## La2Ag3Ga4Al (P-4m2)
DFT (r2SCAN) results
interband ε2 at 0.5 eV: 72
interband ε2 at 0.75 eV: 35
interband ε2 at 1 eV: 24
interband ε2 at 1.25 eV: 20
interband ε2 at 1.5 eV: 22
interband ε2 at 2 eV: 16

## Mg6Zn2Sn (Immm, #71)
DFT (r2SCAN) results
interband ε2 at 0.5 eV: 146
interband ε2 at 0.75 eV: 71
interband ε2 at 1 eV: 56
interband ε2 at 1.25 eV: 43
interband ε2 at 1.5 eV: 36
interband ε2 at 2 eV: 21

## Hf3ZnN (Cmcm, #63)
DFT (r2SCAN) results
interband ε2 at 3 eV: 10
interband ε2 at 5 eV: 7.3

## Ni2AuAl (P4/mmm)
DFT (r2SCAN) results
interband ε2 at 3 eV: 7.1
interband ε2 at 5 eV: 6.4